formula	space group	system	theory	remark	result
hydroxylated α-cristobalite SiO2(101) (single silanols, 4.9 OH/nm²)	-	band of the bend of OH bonded to Si (mixed with the Si-O stretch of OH bonded to Si; motion of the slab's own bonds; the higher in wavenumber of 2 such; 4 modes per cell) at the reacting site before the step O-SiMe3* + WF6 → O-WF5* + SiMe3F (earlier: SiMe3(NMe2) binds at O-H and loses NMe2 as HNMe2), 1.6 nm² surface cell	PBEsol	not checked against measurements; rough, from few k-points	infrared band strength per cell, summed over the two in-plane axes 340 km/mol
InGaZnO4	P2/m	Si on Ga's site next to interstitial F, with its cations ordered, net spin 1 μB at charge +1 and 0 μB at charge 0, in a metastable form at charge 0	HISS	the same atoms are lower as another defect; such values missed their lab check	vertical luminescence energy for conduction-band electron capture, initial defect charge +1 0.72 eV; vertical optical transition energy for hole ionization at q = +1 3.33 eV